DD-PBE0 on HSE06 geometries predicts that Ba_Hf-V_O in monoclinic HfO2 (charge -1, spin 1/2, on the O site with 3 Hf at a mean 2.08 Å, about C1 symmetry, nucleus: O with 4 Hf at 2.07 to 2.25 Å, 5.52 Å from the atom with the most spin) has an isotropic ¹⁷O hyperfine coupling a of -8.31 MHz, an axial ¹⁷O hyperfine coupling b (A∥ = a + 2b) of -1.38 MHz and a net spin on the atom (in its Voronoi cell) of 0.010 electrons.
r2SCAN on HSE06 geometries predicts that Mg on Al's site next to Zn on Al's site in α-Al2O3 (space group R-3c) (charge -1, spin 1/2, about C1 symmetry, nucleus: O with 2 Al at 1.86 to 1.97 Å, 1 Mg at 1.98 Å and 1 Zn at 2.08 Å, with the most spin) (remark: HSE06, which gave the structure, may spread the hole too far; in a test radical the isotropic part was over 25% off the all-electron value) has an isotropic ¹⁷O hyperfine coupling a of -60.1 MHz and an axial ¹⁷O hyperfine coupling b (A∥ = a + 2b) of -68.4 MHz.
r2SCAN on HSE06 geometries predicts that Ta_Zr-Y_Zr in m-ZrO2 (charge -1, spin 1/2, about C1 symmetry, nucleus: O with 3 Zr at 2.12 to 2.30 Å and 1 Ta at 2.19 Å, 2.19 Å from the atom with the most spin) (remark: in a test radical the isotropic part was over 25% off the all-electron value) has an isotropic ¹⁷O hyperfine coupling a of -2.89 MHz and an axial ¹⁷O hyperfine coupling b (A∥ = a + 2b) of -3.40 MHz.
DD-PBE0 on HSE06 geometries predicts that Mg_Hf-V_O in ordered Hf0.5Zr0.5O2 (space group Pc, #7) (polar orthorhombic phase, Hf and Zr in alternate (001) planes, charge -1, spin 1/2, on the O site with 2 Hf and 1 Zr at a mean 2.11 Å, about C1 symmetry, nucleus: O with 1 Hf at 2.01 Å, 1 Zr at 2.10 Å and 1 Mg at 2.12 Å, 3.14 Å from the atom with the most spin) has an isotropic ¹⁷O hyperfine coupling a of -22.0 MHz, an axial ¹⁷O hyperfine coupling b (A∥ = a + 2b) of -2.98 MHz, a quadrupole coupling eQVzz/h of ¹⁷O of 0.85 MHz and a net spin on the atom (in its Voronoi cell) of 0.041 electrons.